DFT results

Compound & Space group & Case & observed & Theory & Remark & Result \\
\hline
BiTeAt & P3m1 & - & - & r2SCAN+rVV10 shifted to the HSE06 gap & - & refractive index at 589 nm (across c) 5.44; refractive index at 589 nm (along c) 4.46 \\
Ag3TeS3Cl & R3m & - & - & r2SCAN+rVV10 & - & volume 24.5 Å³ per atom \\
Ba2MgPd3As4 & P-4m2 & - & - & r2SCAN meta-GGA & - & formation energy -0.90 eV per atom \\
LaMgGa & P-62m & - & - & r2SCAN meta-GGA & - & states at the Fermi level 0.15 per eV per atom \\
NaErP2S6 & P-1 & - & - & r2SCAN meta-GGA & 4f levels left out & calculated least direct gap 3.00 eV \\
Mg5TiIr6 & Immm & - & - & r2SCAN meta-GGA & - & plasma frequency 5.62 eV; rms Fermi velocity 7.41 ×10⁵ m/s; resistivity times mean free path 12.2 ×10⁻¹⁶ Ω m²; lowest plasma frequency 4.65 eV; highest plasma frequency 6.58 eV; resistivity times mean free path along best axis 9.26 ×10⁻¹⁶ Ω m² \\
CsCrP2O7 & P21/c & - & - & r2SCAN+U & - & bulk modulus 68 GPa \\
Sc4Pt5Al & P4/mmm & - & - & r2SCAN meta-GGA & - & plasma frequency 5.77 eV; rms Fermi velocity 7.09 ×10⁵ m/s; resistivity times mean free path 11.0 ×10⁻¹⁶ Ω m²; lowest plasma frequency 3.37 eV; highest plasma frequency 6.65 eV; resistivity times mean free path along best axis 8.68 ×10⁻¹⁶ Ω m² \\
W2Mo & I4/mmm & - & - & r2SCAN meta-GGA & - & electrons per atom (filled shells, W 5d) 4.9; band centre from the Fermi level (filled shells, W 5d) -3.19 eV; electrons per atom (filled shells, Mo 4d) 5.2; band centre from the Fermi level (filled shells, Mo 4d) -3.12 eV \\
CaLa2YAs4 & P2/m & - & - & r2SCAN+rVV10 & - & volume 27.4 Å³ per atom \\
C7H15BrN2O & P21 & - & - & r2SCAN+rVV10 & - & electrons per atom (filled shells, C 2p) 2.9; band centre from the valence band top (filled shells, C 2p) -5.06 eV; electrons per atom (filled shells, H 1s) 0.6; band centre from the valence band top (filled shells, H 1s) -5.20 eV; electrons per atom (filled shells, O 2p) 4.8; band centre from the valence band top (filled shells, O 2p) -3.50 eV \\
LaNbSn3 & P63/mmc & - & - & r2SCAN meta-GGA & - & field gradient Vzz (La) -3.19 ×10²¹ V/m²; field gradient's asymmetry (La) 0.00; quadrupole coupling size (La) 15.9 MHz; highest NQR line (La) 3.40 MHz; field gradient Vzz (Nb) -7.98 ×10²¹ V/m²; field gradient's asymmetry (Nb) 0.00 \\
La2CuPtO6 & P21/m & - & - & r2SCAN+U & - & sizes of spin moments (with spin-orbit coupling, Cu) 0.61 μB \\
NbW2B4 & Immm & - & - & r2SCAN meta-GGA & - & states at the Fermi level per eV per atom of its element (Nb 4d) 0.46; states at the Fermi level per eV per atom of its element (W 5d) 0.62; states at the Fermi level per eV per atom of its element (B 2p) 0.082 \\
Nb3AuGa & P213 & - & - & r2SCAN meta-GGA & - & states at the Fermi level per eV per atom of its element (Nb 4d) 0.54; states at the Fermi level per eV per atom of its element (Au 5d) 0.096; states at the Fermi level per eV per atom of its element (Ga 4s) 0.010; states at the Fermi level per eV per atom of its element (Ga 4p) 0.14 \\
ordered ScSe0.5S0.5 & R-3m & - & - & r2SCAN meta-GGA & - & unscreened plasma energy of free electrons 3.87 eV; least unscreened plasma energy over polarisations 2.53 eV; lowest plasmon 2.65 eV; width of clear window above plasmon 0.00 eV; plasmonic quality −ε1/ε2 at 633 nm 0.89; sunlight absorbed by an opaque piece 43 % \\
skutterudite Sn3Ir2Se3 & R-3 & - & - & r2SCAN meta-GGA & - & electron density of states mass 0.69 m_e; effective density of conduction states at 300 K 1.4e+19 per cm³; distance to the next conduction band 0.00 eV; hole mass 0.15 m_e; hole density of states mass 0.14 m_e; effective density of valence states at 300 K 1.3e+18 per cm³ \\
Er6Zn23Ge & Fm-3m & - & - & r2SCAN meta-GGA & - & plasma frequency 3.35 eV; rms Fermi velocity 4.90 ×10⁵ m/s; resistivity times mean free path 24.2 ×10⁻¹⁶ Ω m² \\
C21H40N8O11 & P1 & - & - & r2SCAN+rVV10 shifted to the HSE06 gap & - & refractive index at 589 nm (at 36° from b) 1.59; refractive index at 589 nm (at 32° from a) 1.61; refractive index at 589 nm (at 45° from c) 1.65 \\
MnSc6O12 & R-3 & - & - & r2SCAN+U & - & other spins edge below the valence band top 0.03 eV; other spins edge above the conduction band bottom 2.78 eV \\
Rb2PbTe2 & P21/c & - & - & r2SCAN+rVV10 & - & nearest neighbours (Pb–Te) 2.97 Å; nearest neighbours (Rb–Te) 3.66 Å \\
Pt4Cu7Au & P-3m1 & - & - & r2SCAN meta-GGA & - & colour CIELAB (L*) 85; colour CIELAB (a*) 1; colour CIELAB (b*) 6; colour CIELAB (C*) 6 \\
Ta2CoB2 & P4/mbm & - & - & r2SCAN meta-GGA & - & largest spin moment within a sphere 1.62 μB; best other order less best altermagnet -31 meV per magnetic atom \\
Pt2PdSn & P4/mmm & 119Sn Mössbauer resonance & - & r2SCAN meta-GGA & - & isomer shift against CaSnO3 or SnO2 (Sn) 1.51 mm/s; quadrupole splitting (Sn) 0.02 mm/s; field gradient Vzz (Sn) -0.21 ×10²¹ V/m²; field gradient's asymmetry (Sn) 0.00 \\
CdV2O6 & Pbcn & - & - & r2SCAN shifted to the HSE06 gap & - & refractive index at long wavelengths 2.44; electronic permittivity 5.96; refractive index at 589 nm 2.58; birefringence at long wavelengths 0.192; birefringence at 589 nm 0.232; Abbe number 14 \\
Ba5Zn2 & C2/c & - & - & r2SCAN meta-GGA & - & nearest neighbours (Ba–Zn) 3.42 Å \\
Pt5Ge2 & C2/c & - & - & r2SCAN meta-GGA & - & unscreened plasma energy of free electrons 3.31 eV; least unscreened plasma energy over polarisations 2.86 eV; plasmonic quality −ε1/ε2 at 633 nm 0.19; sunlight absorbed by an opaque piece 39 %; daylight through a 10 nm film 21 %; mean interband ε2 from 800 to 2500 nm 46 \\
K2NaTlAs2 & Ibam & - & - & r2SCAN+rVV10 & - & volume 29.4 Å³ per atom \\
Tl2SnS3 & C2/m & - & density = 6.27 g/cm³ (monoclinic) & r2SCAN+rVV10 & - & shear modulus 10.6 GPa; Young's modulus 28.2 GPa; Poisson ratio 0.33; density 6.36 g/cm³; hydrostatic bulk modulus 25.6 GPa; universal anisotropy index 4.2 \\
Zr2Fe3Ni4 & C2/m & - & - & r2SCAN meta-GGA & - & electrons per atom (filled shells, Zr 4d) 3.2; band centre from the Fermi level (filled shells, Zr 4d) -2.56 eV; electrons per atom (filled shells, Fe 3d) 6.8; band centre from the Fermi level (filled shells, Fe 3d) -2.72 eV; electrons per atom (filled shells, Ni 3d) 8.8; band centre from the Fermi level (filled shells, Ni 3d) -2.12 eV \\
SrMgBiI & R-3m & - & - & r2SCAN+rVV10 shifted to the HSE06 gap & - & refractive index at long wavelengths 2.62; electronic permittivity 6.89; refractive index at 589 nm 3.14; birefringence at long wavelengths 0.081; birefringence at 589 nm 0.359; onset of direct absorption at 1 per μm 2.03 eV \\
Tl2NiCl5 & P4/mmm & - & - & r2SCAN+U+rVV10 & - & mean spins with what they induce (Ni) 1 μB \\